crystal & symmetry & system & functional & quadrupole coupling eQVzz/h of ²⁷Al [MHz] & net spin on the atom (in its Voronoi cell) [electrons] \\
\hline
wurtzite aluminium nitride & P6_3mc & Cd_Al center, charge +1, spin 1, about C1 symmetry, nucleus: Al with 4 N at 1.87 to 1.91 Å, 1.91 Å from the atom with the most spin & r2SCAN on HSE06 geometries & 4.75 & -0.003 \\
α-aluminum(III) oxide & - & nearest-neighbor Ga_Al–Mg_Al pair, charge +2, spin 3/2, about C1 symmetry, nucleus: Al with 6 O at 1.83 to 2.00 Å, 2.0 Å from the atom with the most spin & PBEsol on HSE06 geometries & 5.23 & -0.012 \\